Computed values

reaction Ti(N(CH3)2)2(Cp)* → Ti(N(CH3)2)2* + (Cp)* on Si-terminated C54-TiSi2(111)
functional: RPBE//rev-vdW-DF2
remark: this method puts whole depositions too far uphill; the surface itself rearranges
ΔE of reaction with adsorbates at infinite separation: -0.08 eV

amorphous HfO2 with 6.7 OH per nm², carrying the product of O-H* + MoO2Cl2 → O-MoO2Cl* + HCl, reaction MoO2Cl* + H2 → MoHOCl(OH)*, 1.19 nm² cell
functional: ωB97M-V//r²SCAN+rVV10
remark: not checked against measurements; one patch of a glass that a learned potential made
energy change of reaction from isolated reactants to adsorbed products: 0.12 eV

CH3CHCH2* → CH3CHCH* + H* on Co(0001)
functional: rev-vdW-DF2
remark: not checked against measurements
ΔE of reaction with adsorbates at infinite separation: -0.02 eV

splitting of surface-bound Si2H6 into 2 surface-bound SiH3 fragments on rhodium(111) with a pre-existing silicon coverage of 9.9 atoms per nm², supercell area of 1.01 nm²
functional: r²SCAN+rVV10//rev-vdW-DF2
remark: not checked against measurements; the slab's lower magnetic state isn't used
ΔE of reaction with adsorbates at infinite separation: -1.63 eV

clean molybdenum (110) surface, reaction MoO2Cl2 → MoO2Cl2* (between the inhibitors) at a full inhibitor layer of butylamine (bound by BuNH2 → C4H10N* + ½ H2; 5.9 per nm²), surface cell area 1.54 nm²
functional: r²SCAN+rVV10
remark: not checked against measurements; the inhibitors move aside, over an unknown barrier
energy change of reaction from isolated reactants to adsorbed products: -2.95 eV

amorphous SiO2 with a methylated surface, used as a model of SiOCH, having 2.8 Si-CH3 and 1.4 OH per square nanometer, reaction nPrCOOH → C4H7O2* + H* (by O-H scission, opening one of the surface's Si-O bonds; nPrCOOH = butanoic acid), surface cell area 1.45 nm²
functional: r²SCAN+rVV10
remark: not checked against measurements; one patch of a glass that a learned potential made; the slab may have a lower form
energy change of reaction from isolated reactants to adsorbed products: -0.06 eV

SiHOH_ads → SiOH_ads + H_ads on silicon-terminated tetragonal MoSi2(112)
functional: RPBE//rev-vdW-DF2
remark: not checked against measurements; the surface itself rearranges
ΔE of reaction with adsorbates at infinite separation: -0.20 eV

surface reaction SiCl2N(C(CH3)(NCH(CH3)2))(CH(CH3)2)(ads) → SiClN(C(CH3)(NCH(CH3)2))(CH(CH3)2)(ads) + Cl(ads) on CoSi2(110) with Co/Si termination
functional: rev-vdW-DF2
remark: not checked against measurements
ΔE of reaction with adsorbates at infinite separation: -0.19 eV

CCHCHCCC* dissociation into CCHCHCC* and C* on Ru(10-11)
functional: r²SCAN+rVV10//rev-vdW-DF2
remark: not checked against measurements
ΔE of reaction with adsorbates at infinite separation: -0.35 eV

the reaction CH3CHCHN(CH2)CH2* → CH2CHCHN(CH2)CH2* + H* on Si-terminated NiSi2(111)
functional: RPBE//rev-vdW-DF2
remark: not checked against measurements
ΔE of reaction with adsorbates at infinite separation: 0.68 eV

cyclo[CCHCH2CHCHCHCHCH]* + O* → cyclo[CCCH2CHCHCHCHCH]* + OH* on Cu(111)
functional: RPBE//rev-vdW-DF2
remark: not checked against measurements
ΔE of reaction with adsorbates at infinite separation: -0.31 eV

the reaction Al(Me-amd)I2* → AlI2* + Me-amd* on Al/Ni-terminated NiAl(110), Me-amd: N,N'-dimethylacetamidinate
functional: r²SCAN+rVV10//rev-vdW-DF2
remark: this method puts whole depositions too far uphill
ΔE of reaction with adsorbates at infinite separation: 0.33 eV

hfac* + NH3* → Hhfac* + NH2* on Ir(111), Hhfac: hexafluoroacetylacetone (enol), hfac: hexafluoroacetylacetonate
functional: RPBE//rev-vdW-DF2
remark: not checked against measurements
ΔE of reaction with adsorbates at infinite separation: 0.36 eV

bare TiN(100), reaction Ru(tmm)(CO)3 → Ru(tmm)(CO)2* + CO* (Ru(tmm)(CO)3 = tricarbonyl(trimethylenemethane)ruthenium) at a full inhibitor layer of pyridine (bound by pyridine → C5H4N* + ½ H2; 4.5 per nm²), 1.78 nm² cell
functional: optB88-vdW//r²SCAN+rVV10
remark: not checked against measurements
energy change of reaction from isolated reactants to adsorbed products: 0.84 eV

the reaction CHOH* → COH* + H* on Al-terminated Al3Ta(110)
functional: r²SCAN+rVV10//rev-vdW-DF2
remark: not checked against measurements
ΔE of reaction with adsorbates at infinite separation: 0.82 eV

reaction TaNI* → TaN* + I* on N-terminated ε-TaN(10-11)
functional: r²SCAN+rVV10//rev-vdW-DF2
remark: this method puts whole depositions too far uphill
ΔE of reaction with adsorbates at infinite separation: -0.05 eV